Computed values

* NaSrBi, (10$\bar{1}$0)-oriented film, film thickness ~7 Å, plane indexed on the ordered lattice, Ba replacing the outermost Sr atoms: DFT (PBEsol) electron affinity (EA) 2.49 eV